{"formula": "amorphous Ga2O3", "case": "O atom (bonded to 3 Ga; 3.19 Å from the defect) at an O vacancy (charge +2; the missing O was bonded to 3 Ga; nearest metals Ga at 1.7 Å, Ga at 2.1 Å, Ga at 2.8 Å, Ga at 3.1 Å and Ga at 3.6 Å)", "xc": "HSE06 on r²SCAN geometries", "remark": "such values missed their lab check; a learned potential made the glass; includes a lasting rearrangement of the glass", "nuclear quadrupole coupling constant C_Q of ¹⁷O [MHz]": 2.99}